| compound | case | theory | remark | 31 component of the piezoelectric strain tensor d [pm/V] | 32 component of the piezoelectric strain tensor d [pm/V] | 15 component of the piezoelectric strain tensor d [pm/V] | 24 component of the piezoelectric strain tensor d [pm/V] |
|---|---|---|---|---|---|---|---|
| polar Pca2₁ Hf0.25Zr0.75O2 containing Al on 6.25% of cation sites together with compensating O-site vacancies on 1.56% of O sites | stress-free, one quasi-random Zr23Hf7Al2O63 cell, single domain, axis 1 the long one and 3 along the polarization as counted from fluorite | PBEsol | not checked against measurements | -4.5 | -3.3 | -6.9 | 17.2 |
| Pca2₁ ZrO2 with 6.25% V on cation sites and 3.12% N on anion sites | stress-free, one quasi-random Zr30V2O62N2 cell, single domain, axis 1 the long one and 3 along the polarization as counted from fluorite | LDA | not checked against measurements | -7.8 | -4.7 | -10.3 | 6.6 |